First-principles data

With r2SCAN meta-GGA, we obtain for BaAg₂ZnGa (No. 44) a Drude plasma frequency of 4.53 eV, a Fermi velocity vF (rms) of 6.01 ×10⁵ m/s, a λ × ρ0 of 15.9 ×10⁻¹⁶ Ω m², a minimum plasma frequency of 3.50 eV, a maximum plasma energy ħω_p of 5.05 eV and a product of bulk resistivity and mean free path (ρ0λ) along the optimal axis of 12.8 ×10⁻¹⁶ Ω m².

With r2SCAN meta-GGA, we obtain for SrCuSn (No. 44) a Drude plasma frequency of 2.66 eV, a Fermi velocity vF (rms) of 4.25 ×10⁵ m/s, a λ × ρ0 of 31.9 ×10⁻¹⁶ Ω m², a minimum plasma frequency of 1.64 eV, a maximum plasma energy ħω_p of 3.66 eV and a product of bulk resistivity and mean free path (ρ0λ) along the optimal axis of 16.5 ×10⁻¹⁶ Ω m².

With r2SCAN+rVV10, we obtain for CaFeP (No. 129) a Drude plasma frequency of 1.26 eV, a Fermi velocity vF (rms) of 3.25 ×10⁵ m/s, a λ × ρ0 of 115 ×10⁻¹⁶ Ω m², a minimum plasma frequency of 0.30 eV, a maximum plasma energy ħω_p of 1.52 eV and a product of bulk resistivity and mean free path (ρ0λ) along the optimal axis of 80.2 ×10⁻¹⁶ Ω m².

With r2SCAN meta-GGA, we obtain for Mg₆Ir₁₁B₅ (No. 25) a Drude plasma frequency of 4.49 eV, a Fermi velocity vF (rms) of 6.18 ×10⁵ m/s, a λ × ρ0 of 16.0 ×10⁻¹⁶ Ω m², a minimum plasma frequency of 2.74 eV, a maximum plasma energy ħω_p of 6.24 eV and a product of bulk resistivity and mean free path (ρ0λ) along the optimal axis of 8.91 ×10⁻¹⁶ Ω m².

With r2SCAN meta-GGA, we obtain for BaPd₂SnS₄ (No. 121) a Drude plasma frequency of 1.73 eV, a Fermi velocity vF (rms) of 3.57 ×10⁵ m/s, a λ × ρ0 of 61.6 ×10⁻¹⁶ Ω m², a minimum plasma frequency of 1.23 eV, a maximum plasma energy ħω_p of 1.93 eV and a product of bulk resistivity and mean free path (ρ0λ) along the optimal axis of 51.6 ×10⁻¹⁶ Ω m².

Calculations on Sb₃Se₂ (No. 166) with r2SCAN+rVV10 yield a Drude plasma frequency of 4.13 eV, a Fermi velocity vF (rms) of 5.53 ×10⁵ m/s, a λ × ρ0 of 17.1 ×10⁻¹⁶ Ω m², a minimum plasma frequency of 4.12 eV, a maximum plasma energy ħω_p of 4.14 eV and a product of bulk resistivity and mean free path (ρ0λ) along the optimal axis of 16.7 ×10⁻¹⁶ Ω m².

With r2SCAN meta-GGA, we obtain for Sr₃Ag₄Zn₄ (No. 71) a Drude plasma frequency of 4.40 eV, a Fermi velocity vF (rms) of 5.82 ×10⁵ m/s, a λ × ρ0 of 16.3 ×10⁻¹⁶ Ω m², a minimum plasma frequency of 4.16 eV, a maximum plasma energy ħω_p of 4.68 eV and a product of bulk resistivity and mean free path (ρ0λ) along the optimal axis of 14.0 ×10⁻¹⁶ Ω m².

With r2SCAN meta-GGA, we obtain for Ba₂Sn₇ (No. 166) a Drude plasma frequency of 3.42 eV, a Fermi velocity vF (rms) of 5.23 ×10⁵ m/s, a λ × ρ0 of 24.6 ×10⁻¹⁶ Ω m², a minimum plasma frequency of 3.02 eV, a maximum plasma energy ħω_p of 4.11 eV and a product of bulk resistivity and mean free path (ρ0λ) along the optimal axis of 18.9 ×10⁻¹⁶ Ω m².

Calculations on PdSi (No. 129) with r2SCAN meta-GGA yield a Drude plasma frequency of 5.45 eV, a Fermi velocity vF (rms) of 8.38 ×10⁵ m/s, a λ × ρ0 of 15.0 ×10⁻¹⁶ Ω m², a minimum plasma frequency of 5.17 eV, a maximum plasma energy ħω_p of 5.96 eV and a product of bulk resistivity and mean free path (ρ0λ) along the optimal axis of 11.8 ×10⁻¹⁶ Ω m².

Calculations on Mg₆Ag₂Ga (No. 71) with r2SCAN meta-GGA yield a Drude plasma frequency of 5.03 eV, a Fermi velocity vF (rms) of 7.83 ×10⁵ m/s, a λ × ρ0 of 16.2 ×10⁻¹⁶ Ω m², a minimum plasma frequency of 4.59 eV, a maximum plasma energy ħω_p of 5.49 eV and a product of bulk resistivity and mean free path (ρ0λ) along the optimal axis of 13.4 ×10⁻¹⁶ Ω m².

With r2SCAN meta-GGA, we obtain for NiRhIr (No. 107) a Drude plasma frequency of 7.56 eV, a Fermi velocity vF (rms) of 4.88 ×10⁵ m/s, a λ × ρ0 of 4.42 ×10⁻¹⁶ Ω m², a minimum plasma frequency of 7.41 eV, a maximum plasma energy ħω_p of 7.63 eV and a product of bulk resistivity and mean free path (ρ0λ) along the optimal axis of 4.27 ×10⁻¹⁶ Ω m².

Calculations on BaMg₃Cu (No. 221) with r2SCAN meta-GGA yield a Drude plasma frequency of 3.08 eV, a Fermi velocity vF (rms) of 5.45 ×10⁵ m/s, a λ × ρ0 of 31.4 ×10⁻¹⁶ Ω m² and a spin polarisation of the current of 56 %.

Calculations on Ag₅Al₂ (No. 12) with r2SCAN meta-GGA yield a Drude plasma frequency of 7.73 eV, a Fermi velocity vF (rms) of 11.9 ×10⁵ m/s, a λ × ρ0 of 10.1 ×10⁻¹⁶ Ω m², a minimum plasma frequency of 7.57 eV, a maximum plasma energy ħω_p of 7.82 eV and a product of bulk resistivity and mean free path (ρ0λ) along the optimal axis of 9.75 ×10⁻¹⁶ Ω m².

Calculations on K₃Ga₂As₂ (No. 71) with r2SCAN+rVV10 yield a Drude plasma frequency of 1.64 eV, a Fermi velocity vF (rms) of 3.36 ×10⁵ m/s, a λ × ρ0 of 65.9 ×10⁻¹⁶ Ω m², a minimum plasma frequency of 0.28 eV, a maximum plasma energy ħω_p of 2.14 eV and a product of bulk resistivity and mean free path (ρ0λ) along the optimal axis of 42.1 ×10⁻¹⁶ Ω m².

With r2SCAN meta-GGA, we obtain for Y2NiSn6 (Cmmm) a Drude plasma frequency of 4.44 eV, a Fermi velocity vF (rms) of 7.72 ×10⁵ m/s, a λ × ρ0 of 20.4 ×10⁻¹⁶ Ω m², a minimum plasma frequency of 2.43 eV, a maximum plasma energy ħω_p of 5.43 eV and a product of bulk resistivity and mean free path (ρ0λ) along the optimal axis of 13.7 ×10⁻¹⁶ Ω m².

With r2SCAN meta-GGA, we obtain for Ba3RhIn2 (C2/c) a Drude plasma frequency of 2.09 eV, a Fermi velocity vF (rms) of 3.21 ×10⁵ m/s, a λ × ρ0 of 38.8 ×10⁻¹⁶ Ω m², a minimum plasma frequency of 1.24 eV, a maximum plasma energy ħω_p of 2.94 eV and a product of bulk resistivity and mean free path (ρ0λ) along the optimal axis of 22.2 ×10⁻¹⁶ Ω m².